Calculated properties

| Compound | Symmetry | System | Functional | Tunneling current density at 0.3 V reverse bias [log₁₀ of A/cm²] | Area-specific tunnel resistance at V = 0 [log₁₀ of Ω cm²] | J_peak (forward tunnelling) [log₁₀ of A/cm²] |
|---|---|---|---|---|---|---|
| InGaTeSe | R3m | donors: 5, acceptors: 5, bias: 0.3 | Kwant, on bands from HSE06 with spin-orbit coupling | 5.5 | -5.5 | 4 |
| chalcopyrite MgSnAs2 | I-42d | donors: 5, acceptors: 5, bias: 0.3 | Kwant, on bands from HSE06 with spin-orbit coupling | 5.1 | -5 | 3.5 |
| GeSiHI | P3m1 | donors: 10, acceptors: 10, bias: 0.3 | Kwant, on bands from HSE06 with spin-orbit coupling | 6.1 | -6.1 | 4.5 |
| ZnGa2SiAs4 | I-4 | donors: 5, acceptors: 5, bias: 0.3 | Kwant, on bands from HSE06 with spin-orbit coupling | 4.4 | -4.1 | 2.4 |